First-principles data

Compound	Symmetry	Method	Formation energy from the elements [eV per atom]
Pd5Ga2Sn	I4/mcm	r2SCAN meta-GGA	-0.6
primitive tetragonal ErRh4B4	-	r2SCAN meta-GGA	-0.6